DFT results

r2SCAN+rVV10 gives w-ZnO:Cd with Cd at 41.7% of cation sites (fully relaxed, one Zn28Cd20O48 SQS, lowest unconstrained polarization switching pathway found for 48 f.u.) a V/N_cation at the transition state of 27.01 Å^3, a saddle-point c/a ratio of 1.554 and a calculated bandgap (at the transition state) of 0.6 eV.
r2SCAN+rVV10 predicts that the wurtzite polymorph of AlN ((0001) epitaxial film, in-plane biaxial strain -2%) has a volume per cation of 20.13 Å^3, a ratio of lattice constants c/a of 1.652, a mean wurtzite internal parameter u of 0.3762 and a mean of the two in-plane normal stresses (positive in tension) of -10.6 GPa.
r2SCAN+rVV10 predicts that aluminum–scandium co-doped tetragonal ZrO2 (P42/nmc), on 3.12% and 3.12% of cation sites respectively, with 1.56% of O sites vacant as compensation (0 GPa, Zr30AlScO63 quasirandom supercell, single configuration) has a volume per cation of 33.29 Å^3.
r2SCAN+rVV10 predicts that wurtzite AlN with Mg on 16.7% of the cation sites and Si on 16.7% of the cation sites (stress-free, one quasi-random Al32Mg8Si8N48 cell, lowest unconstrained path found for polarization reversal in 48 formula units) has a V/N_cation at the transition state of 21.32 Å^3, a saddle-point c/a ratio of 1.609 and a calculated bandgap (at the transition state) of 3.6 eV.
r2SCAN+rVV10 gives AlN in the flat-layer P6_3/mmc-type hexagonal structure (planarity imposed), 16.7% of cation sites occupied by B (epitaxially strained to the (0001) plane of the wurtzite phase at -1% biaxial strain, single Al40B8N48 SQS) a volume per cation of 18.98 Å^3, a ratio of lattice constants c/a of 1.643 and a mean of the two in-plane normal stresses (positive in tension) of -21.5 GPa.
r2SCAN+rVV10 gives antipolar orthorhombic (Pbca) ZrO2 with La on 6.25% of the cation sites and Nb on 6.25% of the cation sites (stress-free, one quasi-random Zr28La2Nb2O64 cell) a volume per cation of 34.19 Å^3.
r2SCAN+rVV10 predicts that HfO2:(La,W) in the polar Pca2₁ phase, on 6.25% and 3.12% of cation sites respectively (fully relaxed, one Hf29La2WO64 SQS, lowest unconstrained polarization switching pathway found for 32 f.u.) has a V/N_cation at the transition state of 33.97 Å^3 and a calculated bandgap (at the transition state) of 3.3 eV.
r2SCAN+rVV10 gives tin-doped ZrO2 in the polar Pca2_1 phase, Sn on 6.25% of cation sites (fully relaxed, one Zr30Sn2O64 SQS, lowest unconstrained polarization switching pathway found for 32 f.u.) (remark: the saddle is unconfirmed) a V/N_cation at the transition state of 34.07 Å^3 and a calculated bandgap (at the transition state) of 4.5 eV.
r2SCAN+rVV10 predicts that titanium-doped HfO2 in the polar Pca2_1 phase, Ti on 6.25% of cation sites ((111) layer biaxially strained by +1%, one Hf30Ti2O64 quasirandom cell, no configurational averaging) has a volume per cation of 33.21 Å^3, an average polar anion displacement relative to the fluorite structure of 0.270 Å and a mean of the two in-plane normal stresses (positive in tension) of 3.2 GPa.
r2SCAN+rVV10 predicts that wurtzite AlN with Lu on 16.7% of the cation sites ((0001) film at -1% biaxial strain, one quasi-random Al40Lu8N48 cell) has a volume per cation of 22.21 Å^3, a ratio of lattice constants c/a of 1.603, a mean wurtzite internal parameter u of 0.3828 and a mean of the two in-plane normal stresses (positive in tension) of -3.9 GPa.
r2SCAN+rVV10 gives polar orthorhombic (space group No. 29) Hf0.5Zr0.5O2 co-substituted with La (12.5% of cation sites) and Si (6.25% of cation sites) plus compensating O-site vacancies (3.12% of O sites) (0 GPa, Hf13Zr13La4Si2O62 quasirandom supercell, single configuration) a volume per cation of 35.03 Å^3 and an average polar anion displacement relative to the fluorite structure of 0.219 Å.
r2SCAN+rVV10 predicts that La-doped polar orthorhombic ZrO2 (Pca2₁) with La on 6.25% of cation sites, compensating vacancies on 1.56% of O sites, and the dopants filling adjacent cation planes normal to b in turn (zero stress, Zr30La2O63 supercell, lowest-energy unconstrained polarization switching path found for 32 formula units) has a V/N_cation at the transition state of 34.71 Å^3 and a calculated bandgap (at the transition state) of 4.1 eV.
r2SCAN+rVV10 gives Hf0.5Zr0.5O2:(In,Ta) in the polar Pca2₁ phase, on 6.25% and 6.25% of cation sites respectively (zero stress, one Hf14Zr14In2Ta2O64 SQS supercell, coherent switching path through the t-phase) a V/N_cation at the transition state of 33.58 Å^3 and a calculated bandgap (at the transition state) of 4.3 eV.
r2SCAN+rVV10 predicts that Gd/Ta co-doped tetragonal HfO2 (P42/nmc) with 3.12% Gd and 3.12% Ta on the cation sites (0 GPa, Hf30GdTaO64 quasirandom supercell, single configuration) has a volume per cation of 33.19 Å^3.
r2SCAN+rVV10 predicts that tetragonal (P42/nmc) ZrO2 with Ga on 12.5% of the cation sites and compensating vacancies on 3.12% of the O sites (stress-free, one quasi-random Zr28Ga4O62 cell) (remark: the tetragonal cell is distorted, and is tetragonal only on average) has a volume per cation of 33.25 Å^3.
r2SCAN+rVV10 predicts that w-AlN:Nd with Nd at 16.7% of cation sites (0 GPa, Al40Nd8N48 quasirandom supercell, single configuration) has a volume per cation of 23.39 Å^3, a ratio of lattice constants c/a of 1.592 and a mean wurtzite internal parameter u of 0.3835.
r2SCAN+rVV10 predicts that wurtzite AlN with Sc on 50% of the cation sites ((0001) film at -2% biaxial strain, one quasi-random Al24Sc24N48 cell, lowest unconstrained path found for polarization reversal in 48 formula units) has a V/N_cation at the transition state of 23.96 Å^3, a saddle-point c/a ratio of 1.516 and a calculated bandgap (at the transition state) of 2.9 eV.
r2SCAN+rVV10 predicts that wurtzite-type GaN substituted with zinc on 18.8% of the cation sites and compensating nitrogen vacancies on 6.25% of the nitrogen sites (0 GPa, Ga39Zn9N45 quasirandom supercell, single configuration) has a volume per cation of 23.26 Å^3, a ratio of lattice constants c/a of 1.625 and a mean wurtzite internal parameter u of 0.3788.
r2SCAN+rVV10 predicts that Al0.75Sc0.25N in the flat-layer P6_3/mmc-type hexagonal structure (planarity imposed), 16.7% of cation sites occupied by Gd (0 GPa, Al28Sc12Gd8N48 quasirandom supercell, single configuration) has a volume per cation of 23.97 Å^3 and a ratio of lattice constants c/a of 1.274.
r2SCAN+rVV10 predicts that tetragonal (P42/nmc) ZrO2 with S on 3.12% of the anion sites (stress-free, Zr32O62S2 cell) (remark: the tetragonal cell is distorted, and is tetragonal only on average) has a volume per cation of 34.70 Å^3.
r2SCAN+rVV10 gives Pca2₁ ZrO2 with 6.25% Al on cation sites, compensated by vacancies on 1.56% of O sites (Zr30Al2O63 SQS supercell, one configuration, matched to the polar phase's (111) plane at +2% biaxial strain, own lowest-energy orientation) (remark: the best-oriented polar phase is strongly distorted) a volume per cation of 34.20 Å^3 and a mean of the two in-plane normal stresses (positive in tension) of 4.1 GPa.
r2SCAN+rVV10 predicts that the antipolar Pbca phase of Hf0.25Zr0.75O2 with uncompensated oxygen vacancies at 3.12% of the oxygen sites (0 GPa, Zr24Hf8O62 quasirandom supercell, single configuration) has a volume per cation of 33.33 Å^3.
r2SCAN+rVV10 predicts that yttrium-doped ZrO2, monoclinic P21/c polymorph, 6.25% cation-site substitution, 1.56% of O sites vacant as compensation (Zr30Y2O63 SQS supercell, one configuration, matched to the polar phase's (111) plane at +2% biaxial strain, own lowest-energy orientation) has a volume per cation of 34.33 Å^3 and a mean of the two in-plane normal stresses (positive in tension) of -2.3 GPa.
r2SCAN+rVV10 gives layered hexagonal (held flat) GaN with Lu on 8.33% of the cation sites (clamped to the wurtzite phase's (0001) plane at -3% biaxial strain, one quasi-random Ga44Lu4N48 cell) a volume per cation of 24.86 Å^3, a ratio of lattice constants c/a of 1.882 and a mean of the two in-plane normal stresses (positive in tension) of -15.5 GPa.